{"formula": "PrScS₃", "sg": "Pnma, No. 62", "xc": "r2SCAN meta-GGA", "electron effective mass [mₑ]": 1.40}
{"formula": "BaSr2CaS4", "sg": "P2/m", "xc": "r2SCAN+rVV10", "electron effective mass [mₑ]": 0.45}
{"formula": "Li₅GeP₃", "sg": "P2₁/c, No. 14", "xc": "r2SCAN meta-GGA", "electron effective mass [mₑ]": 0.88}
{"formula": "RbCuScCl₆", "sg": "C2, No. 5", "xc": "r2SCAN+rVV10", "electron effective mass [mₑ]": 10.00}
{"formula": "CsScMo₂O₈ (cesium scandium molybdate)", "sg": "P-3m1, No. 164", "xc": "r2SCAN meta-GGA", "electron effective mass [mₑ]": 1.40}
{"formula": "BiFeO₃ (BFO)", "sg": "C2/m, No. 12", "xc": "r2SCAN+U", "electron effective mass [mₑ]": 6.30}
{"formula": "Fe-langasite Sr₃Fe₃TaSi₂O₁₄", "xc": "r2SCAN+U", "electron effective mass [mₑ]": 13.00}
{"formula": "Hf₃Pd₄Bi₄", "sg": "I-42m, No. 121", "xc": "r2SCAN meta-GGA", "electron effective mass [mₑ]": 0.22}
{"formula": "Cs₂SnBr₂Cl₂", "sg": "I4/mmm, No. 139", "xc": "r2SCAN+rVV10", "electron effective mass [mₑ]": 0.35}
{"formula": "CsCuBrCl", "sg": "Cmcm, No. 63", "xc": "r2SCAN+rVV10", "electron effective mass [mₑ]": 0.35}
{"formula": "In₃AlF₆", "sg": "Immm, No. 71", "xc": "r2SCAN meta-GGA", "electron effective mass [mₑ]": 0.58}
{"formula": "Li₆GeBr₈", "sg": "Fm-3m, No. 225", "xc": "r2SCAN meta-GGA", "electron effective mass [mₑ]": 0.55}